TlPbOI in C2/m was studied in r2SCAN+rVV10, where its density equals 7.92 g/cm3, its E_hull (compound itself excluded from the hull) equals 9 meV/atom and its cohesive energy equals 3.43 eV/atom. Within r2SCAN, Ce₂ReIr₃ in P6₃/mmc (no spin) is found to have a density of 15.79 g/cm3, a cohesive energy of 6.80 eV/atom and a density of states at the Fermi level of 1.193 per eV per atom. Within r2SCAN, ordered Ta₀.₂₅Nb₀.₇₅C in R3̄m is found to have a density of 9.39 g/cm3, an E_hull (compound itself excluded from the hull) of 11 meV/atom, a cohesive energy of 7.87 eV/atom and a density of states at the Fermi level of 0.34 per eV per atom. Gd2NbO5 in Pnma was studied in r2SCAN, where its density equals 6.98 g/cm3, its E_hull (compound itself excluded from the hull) equals 92 meV/atom and its cohesive energy equals 6.94 eV/atom.